Computed values

a (100)-oriented tetragonal Rh2Pt surface (space group I4/mmm) (6.8 Å film) was studied in mBEEF, where its workfunction equals 4.84 eV.